First-principles data

bare W(110), reaction CH3O3S* → CH3O2S* + O* at a full inhibitor layer of methanesulfonic acid (bound by MeSO3H → CH3SO3* + ½ H2; 6.1 per nm²), 1.48 nm² cell / r2SCAN+rVV10 / dTS(S–O) of the bond cleaved in the reaction: 1.85 Å / lower bound on the saddle-point imaginary frequency: 600 cm⁻¹ / ZPE correction to the barrier: -0.08 eV